According to r²SCAN+rVV10, the reaction Al-N + H2 → Al-H + H-N of one molecule with one Al-N bond in a-AlN (at one 1.9 Å bond picked as typical, with the attacked Al bonded to 4 N, and the leaving N to 4 Al at angles of 112°, 116° and 121° to the bond) (remark: this method missed its lab check on reaction energies; a learned potential made the glass; other bonds change too; the search is unsure in glasses with a metal; the attacked bond doesn't fully break) has a free energy of reaction (each gas at 1 bar, 25 °C) of 1.25 eV, a free energy of reaction (each gas at 1 bar, 400 °C) of 1.75 eV and a free energy of reaction (each gas at 1 bar, 900 °C) of 2.42 eV.